Task: estimate the r²SCAN result for the FeSc2Si2 (20-1) surface (space group C2/m).
Answer: work function φ 3.12 eV

Q: What does r²SCAN give for the Zr3Ge2 (201) surface (space group P4/mbm)?
A: The work function φ is 4.01 eV.